Simulation summary

monoclinic V<sub>2</sub>HfF<sub>8</sub> [C2/m] by r2SCAN+U -> hole mass (along c) 2.6 m_e